First-principles data

r²SCAN gives an O vacancy with added 2 F near the interface of amorphous Al2O3 on amorphous InGaZn4O7 (2.2 Å into the amorphous InGaZn4O7 from interface 1) (remark: one site in one model; shallow levels aren't counted) an only stable charge state within the gap of amorphous InGaZn₄O₇ of 0.00 e.
HSE06 predicts that Ge_Zn near the a-HfO₂/a-InGaZn₄O₇ interface (at a depth of 2.3 Å in amorphous InGaZn₄O₇ from interface 1) (remark: one site in one model; shallow levels aren't counted) has an only stable charge state within the gap of amorphous InGaZn₄O₇ of 2 e.